{"formula": "amorphous In-Ga-Zn oxide (In:Ga:Zn = 4:2:3)", "case": "O atom (bonded to 1 In and 2 Ga; 2.65 Å from the defect) at interstitial H (charge -1; as H on metal; nearest metals In at 1.8 Å, Ga at 2.3 Å, Ga at 2.7 Å, Zn at 2.8 Å and Zn at 3.0 Å)", "xc": "LAK on r²SCAN geometries", "remark": "such values missed their lab check; a learned potential made the glass; usually not the lowest form at this charge", "quadrupole coupling C_Q of ¹⁷O [MHz]": 6.23}
{"formula": "gas-phase reaction PH2(SiMe3) → PH2 + SiMe3", "xc": "PBE0-D3(BJ)", "P-Si distance to the leaving ligand in the reactant [Å]": 2.267, "total Wiberg-Mayer bond order to the leaving ligand": 0.95, "relaxed force constant of the bond that breaks [N/m]": 181, "Bader charge on the leaving ligand in the reactant [e]": 0.61, "electronic dissociation energy to unrelaxed fragments [kJ/mol]": 318}
{"formula": "aqueous species Hg(C3H4N2)(H2O)5²⁺", "case": "octahedral, singlet, ligand bound by 1 ring N, protonated at ring N; ligand, in any protonation state: pyrazole", "xc": "B3LYP-D4/C-PCM with 12 explicit outer waters", "mean bond length from Hg to the ligand's ring N [Å]": 2.130, "mean bond length from Hg to water [Å]": 2.553, "number of hydrogen bonds donated to the outer waters": 9, "number of hydrogen bonds accepted from the outer waters": 4}
{"formula": "MoCl5 adsorbed on Cl-precovered Mo(110) with 8.0 Cl atoms per nm²", "case": "1.12 nm² cell", "xc": "RPBE//rev-vdW-DF2", "remark": "the same calculation in rev-vdW-DF2 missed its lab check on clean surfaces; the layer rearranges into a higher form than its reference, and a lower one may exist; an adsorbed state may be short-lived; it may split as it lands; it binds differently on the clean surface", "change in adsorption energy from the clean surface (positive if weaker) [eV]": 4.45}
{"formula": "H_i near the SiO2/Si0.75Ge0.25(110) interface, Si0.75Ge0.25 strained to Si", "case": "5.2 Å into the amorphous SiO2 from interface 2, bonded to 1 O at charge +1, bonded to 1 Si at charge -1", "xc": "DFT-HSE06", "remark": "one site in one model", "net spin moment (charge state -1) [μB]": 0.00, "length of the H atom's shortest bond, to Si (charge state -1) [Å]": 1.482, "intrinsic atomic orbital (IAO) charge of the H atom (charge state -1) [e]": -0.21}
{"formula": "polar orthorhombic (Pca21) HfO2 with Nd on 6.25% of the cation sites and compensating vacancies on 1.56% of the O sites", "case": "(111) film at +2% biaxial strain, one quasi-random Hf30Nd2O63 cell, single domain, axis 1 the long one and 3 along the polarization as counted from fluorite", "xc": "DFT-r2SCAN", "remark": "not checked against measurements", "elastic constant C11 [GPa]": 229, "elastic constant C22 [GPa]": 354, "elastic constant C33 [GPa]": 355, "elastic constant C23 [GPa]": 101, "elastic constant C13 [GPa]": 51, "elastic constant C12 [GPa]": 77}
{"formula": "amorphous Si3N4 with 4.3 NH2 and 4.3 NH per nm²", "case": "reaction N-H* + MoO2Br2 → N-MoOBr2(OH)*, 1.16 nm² cell", "xc": "r²SCAN+rVV10", "remark": "not checked against measurements; its edge-sharing tetrahedra may be unusually reactive; one patch of a glass that a learned potential made; the product is barely a minimum; the slab has a lower form", "reaction energy (from the separated reactants to the adsorbed products) [eV]": -0.78}
{"formula": "m-HfO2", "case": "(C_{O} + Sc_{Hf}) complex, charge +3, at a 3-fold site of O, C1 symmetry, local vibrational mode: the 3rd highest of 3", "xc": "PBEsol at r²SCAN's lattice", "remark": "its lab check passed, but had no case like this; may lie within the host's longitudinal optical band", "harmonic wavenumber [cm-1]": 803}
{"formula": "Ir substituting for Al at the Σ5 (310)[001] symmetric tilt grain boundary in CsCl-type IrAl", "case": "one antisite atom per 0.85 nm²", "xc": "DFT-r2SCAN", "remark": "not checked against measurements", "segregation energy from a substitutional site in bulk IrAl (negative if bound) (most stable site) [eV]": -1.76}
{"formula": "rocksalt SrO/BaO (001) superlattice", "case": "1 and 1 cation planes in turn, stress-free, space group P4mm", "xc": "DFT-PBEsol", "remark": "not checked against measurements", "lowest zone-center optical phonon (8-atom cell, no LO-TO splitting) [cm-1]": 82, "highest zone-center optical phonon (8-atom cell, no LO-TO splitting) [cm-1]": 267}
{"formula": "clean MgO(100) slab", "xc": "HSE06 ΔSCF on r²SCAN+rVV10 geometries", "remark": "its calibration, in a metal, may not carry over", "core-level Mg 2p3/2 binding energy (interior line, about 2 Å deep, from the vacuum level, calibrated to one measured line) [eV]": 53.14}
{"formula": "isolated neutral Ar–Br atom pair", "case": "lowest electronic state found, spin-unrestricted", "xc": "scalar-relativistic r²SCAN", "expectation value of S² (3 Å apart)": 0.75}
{"formula": "interstitial H in amorphous In-Ga-Zn oxide (In:Ga:Zn = 5:1:3)", "xc": "HISS", "remark": "a learned potential made the glass; not checked against measurements", "standard deviation over samples of the transition level (+1/-1, between each charge's most stable site, counting only the hydride at -1) [eV]": 0.17}
{"formula": "gaseous ScCl3(OH2)", "case": "name: aquatrichloroscandium", "xc": "ωB97M-V//ωB97X-D3(BJ)", "Cl 3p share of the orbital emptied by vertical ionization [%]": 100, "root-mean-square radius of the orbital emptied by vertical ionization [Å]": 2.5}
{"formula": "diamond cubic Si", "sg": "Fd-3m", "case": "(Au_{Si} + C_{Si}) complex, charge -1, spin 1, about C3v symmetry, nucleus: Si with 4 Si at 2.35 to 2.38 Å, 5.51 Å from the atom with the most spin, mean of 3 alike", "xc": "DD-PBE0 on HSE06 geometries", "remark": "the isotropic part lacks core polarization", "isotropic ²⁹Si hyperfine coupling a [MHz]": -5.18, "axial ²⁹Si hyperfine coupling b (A∥ = a + 2b) [MHz]": -0.50}
{"formula": "a-In–Ga–Zn–O with cation ratio In:Ga:Zn = 10:1:1", "case": "H atom (neighbours In at 1.81 Å (which has 4 O), In at 2.14 Å (5 O), In at 2.38 Å (5 O); nearest O at 2.43 and 2.78 Å) at an O vacancy holding one H (charge -1; as H on metal; the missing O was bonded to 4 In; nearest metals In at 2.2 Å, In at 2.2 Å, In at 2.2 Å, In at 2.3 Å and In at 3.6 Å)", "xc": "DFT-r2SCAN", "remark": "such values missed their lab check, which had only other elements; a learned potential made the glass; it may ionize in a larger cell; metals trap two of the electrons, and in HSE06 such forms are almost never as stable as charge +1", "quadrupole coupling C_Q of ²H [MHz]": 0.054, "field-gradient asymmetry η": 0.30}